Computed values

RPBE//rev-vdW-DF2 gives the dissociation step *CCCCC → *CCCC + *C on the (211) facet of Rh (remark: not checked against measurements) an energy change of the surface reaction, each species adsorbed on its own of -0.94 eV.
HSE06-D3(BJ)//r2SCAN+rVV10 gives the etch step (*Si)2(*SiCl)SiCl + HCl(g) → (*Si)(*SiCl)SiCl2 + *SiH (HCl breaking the Si-Si back bond; biaxially strained by +2%) on Si(100)-2×1 with the dangling bond of every dimer atom saturated by one Cl (in-plane cell area of 1.23 nm²) (remark: r2SCAN+rVV10 missed its lab check on barriers) an activation energy from the adsorbed state of 1.56 eV, an E_TS (relative to separated reactants) of 1.40 eV, a reverse barrier of 1.33 eV and an overall activation barrier ΔE‡ (largest uphill difference between any state and a subsequent one) of 1.56 eV.